Calculated properties

the Sr-Pt-In-Sn compound Sr3PtIn3Sn2 (P-62m) was studied in PET-OMat-S (machine-learned potential), where its wavenumber of the lowest-lying optical phonon at the Brillouin zone centre (negative if imaginary) equals 59.29 cm⁻¹.
Within PBEsol, Nb5Pt2 (I4/mmm) is found to have a wavenumber of the lowest-lying optical phonon at the Brillouin zone centre (negative if imaginary) of 61.63 cm⁻¹.
the Ta-Pd-Au compound Ta4Pd3Au (Pm) was studied in MACE-MPA-0 (machine-learned potential), where its wavenumber of the lowest-lying optical phonon at the Brillouin zone centre (negative if imaginary) equals 34.74 cm⁻¹.
CrFeSi2 (Fm-3m) was studied in PBEsol, where its wavenumber of the lowest-lying optical phonon at the Brillouin zone centre (negative if imaginary) equals 174.5 cm⁻¹.
tantalum hafnium nitride (TaHf7N4) (P3m1) was studied in MACE-MPA-0 (machine-learned potential), where its wavenumber of the lowest-lying optical phonon at the Brillouin zone centre (negative if imaginary) equals 35.16 cm⁻¹.
Within rev-vdW-DF2, P2Te3 (C2/m) (remark: doubtful: it relaxed to a cell whose proportions differ from the given one's by over 8%) is found to have a wavenumber of the lowest-lying optical phonon at the Brillouin zone centre (negative if imaginary) of 66.16 cm⁻¹.
Within EAM (force field), Au3Ag7 (C2/m) is found to have a wavenumber of the lowest-lying optical phonon at the Brillouin zone centre (negative if imaginary) of 51.04 cm⁻¹.
Within MACE-MPA-0 (machine-learned potential), the W-Ir-Ru compound W2Ir3Ru3 (P-3m1) is found to have a wavenumber of the lowest-lying optical phonon at the Brillouin zone centre (negative if imaginary) of 94.18 cm⁻¹.